Calculated properties

MeNH2 adsorbed on bare Ir(111), coverage 0.98 per nm², intact | RPBE | d_min(N_ads-Ir_surf): 2.21 Å